Simulation summary

We ran r²SCAN on r²SCAN+rVV10 geometries on a surface Hf atom (bonded to 6 O; 1.4 Å below the surface's top heavy atom; one of 9 alike) of clean monoclinic HfO2(-111) slab and found that its initial-state Bader charge of Hf (no core hole) is 2.61 e, its final-state partial charge on Hf from Bader analysis, including the charge of the core hole is 2.74 e and its spread of the Hf 4f7/2 initial-state shifts across like atoms (highest minus lowest) is 0.40 eV.